First-principles data

At the revPBE+D3(BJ) level, MgCu2O4 [I41/a] (at 1.5 GPa) shows a hole effective mass (harmonic mean over directions) of 2.863 m_0. At the DFT (PBEsol) level, In2SiGeO7 [Cm, #8] (+0.8% uniaxial strain along [001]) (remark: doubtful) shows a hole effective mass (harmonic mean over directions) of 2.411 m_0. At the DFT (PBEsol) level, Mg3ZnO4 [P3m1] (-3% biaxial strain in the (11-20) plane) shows a hole effective mass (harmonic mean over directions) of 1.081 m_0, a strain energy of 9.328 meV per atom and an average of the two in-plane principal stresses (tension taken as positive) of -3.681 GPa. According to DFT (PBEsol), rhombohedral perovskite BiAlO3 (+2.4% uniaxial strain along [0001]) (remark: doubtful) has a hole effective mass (harmonic mean over directions) of 2.039 m_0. At the BLYP level, SnSi2O6 [C222, #21] (remark: doubtful) shows a hole effective mass (harmonic mean over directions) of 1.792 m_0. At the DFT (PBEsol) level, ordered CdS0.5Se0.5 [P3m1, #156] (+1.5% biaxial strain in the (11-20) plane) shows a hole effective mass (harmonic mean over directions) of 0.243 m_0, a strain energy of 2.656 meV per atom and an average of the two in-plane principal stresses (tension taken as positive) of 1.177 GPa. At the PBE+D3(BJ) level, Si2GeO6 [C222] (remark: doubtful) shows a hole effective mass (harmonic mean over directions) of 2.644 m_0. At the GLLB-SC level, zincblende Si0.5Ge0.5 (+1.5% biaxial strain in the (001) plane) shows a hole effective mass (harmonic mean over directions) of 0.134 m_0. At the DFT (PBE) level, NaLiS2 [P63/mmc] (+2.25% biaxial strain in the (0001) plane) shows a hole effective mass (harmonic mean over directions) of 0.809 m_0, a strain energy of 3.862 meV per atom and an average of the two in-plane principal stresses (tension taken as positive) of 1.531 GPa. At the PBE+D3(BJ) level, SnCdO2 [P4mm] (on the lattice of SnZnO2) shows a hole effective mass (harmonic mean over directions) of 0.766 m_0. According to DFT (PBEsol), Ga2AsCl [Pmn21, #31] (+2% biaxial strain in the (001) plane, other dimensions held) has a hole effective mass (harmonic mean over directions) of 0.422 m_0, a strain energy of 3.195 meV per atom and an average of the two in-plane principal stresses (tension taken as positive) of 1.144 GPa. At the DFT (PBE) level, AlBP2 [P3m1, #156] (+1% biaxial strain in the (0001) plane) shows a hole effective mass (harmonic mean over directions) of 0.428 m_0.